AlCNb3 in Pm-3m by PBEsol => bulk modulus B0 201 GPa
RuSeTe in Pmn21 by WC => calculated VBM–CBM gap 0.42 eV
CsAcSe2 in P63/mmc, +1.6% biaxial strain in the (11-20) plane, other dimensions held by r2SCAN => calculated VBM–CBM gap 2.87 eV
β-Al2TiO5 in Cmcm, -2% uniaxial strain along [001] by PBEsol (remark: without LO-TO splitting) => highest optical phonon frequency at Γ 881 cm⁻¹
BaMgOS in P63mc by PBEsol => average volume per atom 22.0 Å³ per atom
NO3Sr2Ta in Cmcm, -3.6% biaxial strain in the (010) plane, other dimensions held by r2SCAN+rVV10 => elastic strain energy 45.57 meV atom⁻¹, mean in-plane stress (negative in compression) -15.12 GPa
Ga2Se2S in Cm by HSE06 => max. Γ phonon freq. (computed cell) 378.1 cm⁻¹, formation energy referenced to the Cm phases of Ga2S3 and Ga2Se3 7.074 meV atom⁻¹
Cu2LaLuO4 in P-3m1 by HSE06 => average volume per atom 16.5 Å³ per atom
Ni6P4Zr in P-6m2 by PBEsol => wavenumber of the lowest-lying optical phonon at the Brillouin zone centre (negative if imaginary) 85.48 cm⁻¹, ab-plane electron-phonon resistivity at 300 K 76.73 μΩ-cm, ρph(300 K) along c 40.92 μΩ-cm, λe-ph 0.445, electronic mean free path at T = 300 K 3.146 nm
Bi2NaO6Sc in R3, +3% biaxial strain in the (0001) plane by r2SCAN (remark: doubtful) => static k value 26.0
Li2Si in R-3m by PBEsol => average volume per atom 16.4 Å³ per atom
ordered In0.5Al0.5N in P3m1, +1.5% uniaxial strain along [0001] by PET-MAD-S 1.6 (machine-learned potential) => average volume per atom 13.0 Å³ per atom
CHf2Pb MAX phase, +1.5% biaxial strain in the (0001) plane by N12 => near-Fermi-level density of states (DOS, window half-width ≈ 0.2 eV) 0.374 states/eV per atom, elastic strain energy 6.665 meV atom⁻¹, mean in-plane stress (negative in compression) 4.323 GPa
Ca2I6Sr in P-62m by PBEsol => average volume per atom 34.6 Å³ per atom
Lu2Mn3NiSn4 in C222 by r2SCAN (remark: doubtful) => average volume per atom 21.1 Å³ per atom
BaBi2Mg2O8 in R-3 by evGW@r2SCAN => calculated minimum vertical band gap 3.326 eV
HgPbSSe in P3m1 by PBEsol => bulk modulus B0 49 GPa
CCl2In2 in P-3m1 by TM => average volume per atom 19.4 Å³ per atom
Ag3La2Sc in P4/mmm by HSEsol => calculated VBM–CBM gap 0.00 eV
SnGe3 in Cmcm by r2SCAN (remark: metallic, and in good metals electrons carry most of the heat; the lattice part leaves out scattering by electrons, so may be too high) => wavenumber of the lowest-lying optical phonon at the Brillouin zone centre (negative if imaginary) 49.44 cm⁻¹, mean κ_lat (T = 300 K) 28.27 W/(m K), average lattice thermal conductivity of the isotopically pure crystal at 300 K 30.82 W/(m K)
ordered Zr2BTe0.5Se0.5 in P-6m2, on the lattice of Zr4C2TeSe by HSE06 => calculated VBM–CBM gap 0.00 eV
GeHgLi2S2Te2 in C2 by PBEsol+D3(BJ) => formation energy from the elements -0.60 eV atom⁻¹
ordered Ba3In2As0.5P3.5 in P1 by r2SCAN+D4 => directional harmonic mean hole mass ⟨1/mh*⟩⁻¹ 0.425 m₀, formation energy referenced to the C2/c phases of Ba3In2P4 and Ba3In2As4 -3.167 meV atom⁻¹
CCr2LaSi2 in P4/mmm, +1% uniaxial strain along [001] by LDA => average volume per atom 14.0 Å³ per atom